With LAK on r2SCAN geometries, we obtain for an O atom (bonded to 1 In, 1 Ga and 1 Zn; 2.64 Å from the defect) at an O vacancy (charge 0; the missing O was bonded to 2 In and 1 Ga; nearest metals Ga at 1.9 Å, In at 1.9 Å, In at 2.4 Å, Zn at 3.3 Å and Zn at 3.4 Å) in amorphous InGaZnO₄ with a low mass density of 4.75 g cm⁻³ (remark: such values missed their lab check; a learned potential made the glass; the structure isn't a minimum in HSE06) a ¹⁷O quadrupolar coupling constant C_Q of 4.44 MHz.